Calculated properties

AlN(0001), with NH2 on three in four of the top Al atoms and NH3 on the rest, surface N atom (bonded to 2 H, and to Si of the adsorbate; donating an H bond to N; 3.0 Å above the adsorbate-free surface's top heavy atom) beside reacted SiCl4 (split into Cl3H2NSi (with NH2 from the slab, with no bond to the surface) and Cl (on Al)), coverage 1.00 per nm² by r2SCAN ΔSCF on r2SCAN+rVV10 geometries (remark: its lab check passed, but had no case like this; the slab has an unscreened polarization field; other products may be lower) => final-state (screening) part of the N 1s shift (relative to the substrate's own line) 1.37 eV